r2SCAN+rVV10 gives 1T-SiTe2 in P-3m1 a ρ_calc of 5.62 g/cm³, an E_hull (compound itself excluded from the hull) of 121 meV/atom, an atomisation energy per atom of 3.24 eV/atom and an electronic DOS g(E_F) of 0.49 per eV per atom. As measured, SiTe2 (phase not stated) has a density of 4.39 g/cm³.